Computed values

When the reaction Rh(CH3C(O)CHC(CH2)O)(acac)* → Rh(acac)* + CH3C(O)CHC(CH2)O* on Rh(111) precovered with 2.5 I per nm² (1.57 nm² cell, acac: acetylacetonate) is calculated with rev-vdW-DF2 (remark: DFT didn't follow the whole path), the breaking Rh-O bond distance at the TS is 3.28 Å, the imaginary frequency of the transition state (magnitude, rigid slab) is 110 cm^-1, the net Bader charge on the adsorbate in the activated complex is -0.87 e and the E$_{ZPE}$(TS) − E$_{ZPE}$(IS) is -0.07 eV.